compound  symmetry  method  remark  energy of mixing ΔE_mix (reference states: Cu2RhI6 and Ag2RhI6, both in space group R-3) [meV atom⁻¹]
CuAgRhI6  R3  r2SCAN+SOC  doubtful: it includes the strain energy of another functional's geometry  1.211